compound, symmetry, case, theory, formation energy E_f [eV]
rhombohedral Nb₇Rh, "R3̄m, rhombohedral", "neutral interstitial H (Hᵢ), Nb-rich case, periodic cell with 32 atoms", GGA-PBEsol, -0.26
trigonal HfTa₃C₂As₂, "P3m1, trigonal", "neutral C vacancy (VC) (next to 3 Hf and 3 Ta), relative to the pure elements, supercell of 32 atoms", r²SCAN, 2.94